Calculated properties

Task: estimate the r²SCAN result for LaPr$_{4}$Ga (P4/mmm, no. 123).
Answer: formation energy -0.20 eV per atom

Q: What does r²SCAN give for Li$_{3}$AgAu$_{2}$Te$_{3}$ (C2/m, no. 12)?
A: The formation energy is -0.56 eV per atom.

Task: estimate the r²SCAN result for TlSbO2 (C2/c).
Answer: formation energy -1.20 eV per atom

Task: estimate the HSE result for MgTiN$_{2}$ (Pnma, no. 62).
Answer: formation energy -1.41 eV per atom

Q: What does r2SCAN+rVV10 give for BaMgSi (P4/nmm, no. 129)?
A: The formation energy is -0.49 eV per atom.

Task: estimate the r2SCAN+rVV10 result for Ba$_{4}$PbBi$_{3}$O$_{12}$ (R$\bar{3}$, no. 148).
Answer: formation energy -2.05 eV per atom

Task: estimate the r²SCAN result for Mo$_{3}$NiB$_{3}$ (Cmcm, no. 63).
Answer: formation energy -0.51 eV per atom

Q: What does r2SCANh give for ZnMoN2 (P63/mmc)?
A: The formation energy is -0.41 eV per atom.

Q: What does r²SCAN give for rutile niobium(IV) oxide (P4$_{2}$/mnm, no. 136)?
A: The formation energy is -2.75 eV per atom.
In the lab, it shows a formation enthalpy of -797 kJ/mol (rutile type).

Task: estimate the HSE result for CaAg2GeTe4 (I-42m).
Answer: formation energy -0.52 eV per atom

Task: estimate the r²SCAN result for KBe$_{4}$As$_{3}$ (P4/mmm, no. 123).
Answer: formation energy -0.36 eV per atom

Q: What does r²SCAN give for Cu$_{14}$CoGa$_{5}$S$_{20}$ (I$\bar{4}$, no. 82)?
A: The formation energy is -0.52 eV per atom.

Task: estimate the r2SCAN+rVV10 result for β-pyrochlore CsW$_{2}$O$_{6}$.
Answer: formation energy -2.38 eV per atom

Q: What does HSE give for ordered Hg$_{0.5}$Cd$_{1.5}$InAsS$_{2}$ (Pmn2$_{1}$, no. 31)?
A: The formation energy is -0.55 eV per atom.

Task: estimate the r²SCAN result for AlSn$_{2}$NbO$_{6}$ (R3, no. 146).
Answer: formation energy -2.37 eV per atom

Task: estimate the r2SCAN+rVV10 result for GaSi$_{2}$AsTe$_{6}$ (R3, no. 146).
Answer: formation energy -0.13 eV per atom